Computed values

Within B2GP-PLYP-D3(BJ)//ωB97X-D3(BJ), the Pd(OAc)⁺ + OAc + 2e⁻ channel in electron ionization of gas-phase Pd(OAc)$_{2}$ (remark: not checked against measurements) is found to have a thermochemical onset at 0 K of 11.95 eV.

Within ωB97M-V//ωB97X-D3(BJ), the gas-phase dissociative ionization e⁻ + AlMe(OEt) → Al(OEt) + CH3⁺ + 2 e⁻ (remark: not checked against measurements) is found to have a thermochemical onset at 0 K of 10.97 eV.

Within PBE0-D3(BJ)//ωB97X-D3(BJ), the gas-phase ion-pair formation e⁻ + BH2(OH2) → BH2⁻ + H2O⁺ + e⁻ (remark: not checked against measurements; a ground state's spin is unsure; the neutral has a lower form) is found to have a thermochemical onset at 0 K of 12.66 eV.

Within ωB97M-V//ωB97X-D3(BJ), the gas-phase dissociative ionization e⁻ + Ta(NtBu)Cl → Ta(NtBu)⁺ + Cl + 2 e⁻ (remark: not checked against measurements; spin-contaminated; a ground state's spin is unsure) is found to have a thermochemical onset at 0 K of 11.41 eV.

Within PBE0-D3(BJ)//ωB97X-D3(BJ), the gas-phase dissociative electron attachment e⁻ + HfF2(NMe2)2 → HfF2(NMe2)⁻ + NMe2 (remark: not checked against measurements) is found to have a thermochemical onset at 0 K of 3.23 eV.

Within B2GP-PLYP-D3(BJ)//ωB97X-D3(BJ), the gas-phase dissociative ionization e⁻ + SiH3(NSi2H6) → SiH3 + NSi2H6⁺ (rearranged) + 2 e⁻ (remark: not checked against measurements) is found to have a thermochemical onset at 0 K of 10.39 eV.

Within r2SCAN-D4//ωB97X-D3(BJ), the gas-phase dissociative ionization e⁻ + SiF3(Me-amd) → SiF2(Me-amd) + F⁺ + 2 e⁻ (Me-amd: N,N'-dimethylacetamidinato) (remark: not checked against measurements) is found to have a thermochemical onset at 0 K of 24.27 eV.

the reaction WF$_{3}$Cl(g) + e⁻ → WF$_{3}$(g) + Cl⁻(g) was studied in PBE0-D3(BJ)//ωB97X-D3(BJ) (remark: not checked against measurements; a ground state's spin is unsure), where its thermochemical onset at 0 K equals 0.19 eV.

the gas-phase dissociative electron attachment e⁻ + HfMe(OMe) → HfMe + OCH3⁻ was studied in PBE0-D3(BJ)//ωB97X-D3(BJ) (remark: not checked against measurements), where its thermochemical onset at 0 K equals 3.60 eV.

Within r2SCAN-D4//ωB97X-D3(BJ), the gas-phase dissociative ionization e⁻ + Al(iBu)2 → Al(iBu) + iBu⁺ (rearranged) + 2 e⁻ (remark: not checked against measurements) is found to have a thermochemical onset at 0 K of 8.36 eV.

Within ωB97M-V//ωB97X-D3(BJ), the gas-phase dissociative electron attachment e⁻ + FeI2(CO)3 → FeI2(CO)2⁻ + CO (remark: not checked against measurements; a ground state's spin is unsure) is found to have a thermochemical onset at 0 K of -2.66 eV.

the gas-phase dissociative electron attachment e⁻ + Si(OMe)3(OiPr) → Si(OMe)2(OiPr) + OCH3⁻ was studied in ωB97M-V//ωB97X-D3(BJ) (remark: not checked against measurements), where its thermochemical onset at 0 K equals 3.90 eV.